TiNi4 (R-3m)
functional: SevenNet-0 (machine-learned potential)
enthalpy of formation: -0.03 eV/atom

Mg2CoCd3 (R-3m)
functional: PBEsol
magnetization M: 0.12 μB/atom

YSeS (Pmmm), 1/1 superlattice
functional: HSEsol
theoretical bandgap: 0.93 eV

SnAsSe3, free-standing 2D crystal, bilayer, parallel stacking, Se over Se
functional: HSE06+D3(BJ)
theoretical bandgap: 0.00 eV

FeCo4ZnGa2 (P4/mmm)
functional: SevenNet-l3i5 (machine-learned potential)
enthalpy of formation: -0.21 eV/atom

TaVSi4 (P4/mmm), 1/1 superlattice
functional: rMS-RPBEl
enthalpy of formation: -0.37 eV/atom

Hf3Ti3Te4Se2 (R32), 1/1 superlattice
functional: revTPSS
theoretical bandgap: 0.00 eV

Ta2Ti2WRu3 (P4mm), 2/2 superlattice
functional: OFR2
enthalpy of formation: -0.45 eV/atom

KRbBr2F2 (Cmmm), 1 + 1 superlattice
functional: PET-MAD-S 1.6+D3(BJ) (machine-learned potential)
enthalpy of formation: -2.11 eV/atom

WPtPd (Imm2)
functional: EAM (force field)
maximum zone-centre phonon frequency ω_max of the modelled cell: 168.9 cm^-1

Ga4TeSeS2 (P3m1), 2 + 2 superlattice
functional: PET-OMat-S+D3(BJ) (machine-learned potential)
cell volume per atom: 24.3 Å3/atom

RuCoCuAl (P4mm)
functional: PBEsol
unit-cell edge length a: 2.914 Å
unit-cell parameter c: 5.678 Å
density ρ: 8.629 g/cm^3
average nearest-neighbor distance ⟨dNN⟩: 2.475 Å
mean interatomic distance between aluminum and its 14 nearest neighbouring atoms: 2.673 Å

Te2Se, free-standing 2D crystal, bilayer, 180° twist, Te on top of Te
functional: rVV10
bilayer E_bind per unit area: 0.414 J/m²

LiAu2 (Fd-3m)
functional: MS0
DOS within ~0.4 eV of EF: 0.243 states/eV per atom

ordered NbMo2.5W2.5 (P2/c), 2/2 superlattice
functional: PET-OMat-S (machine-learned potential)
shear modulus (VRH average): 110.2 GPa
modulus of elasticity (Hill average): 289.1 GPa
polycrystalline Poisson's ratio ν (Hill average): 0.311
polycrystalline longitudinal elastic wave velocity vl: 5.469 km s⁻¹
isotropic aggregate VS: 2.864 km s⁻¹
Debye characteristic temperature from elastic data: 376.0 K

Nb3V3Ru2 (Amm2), 1/1 superlattice
functional: LDA (VWN)
DOS within ~0.4 eV of EF: 0.756 states/eV per atom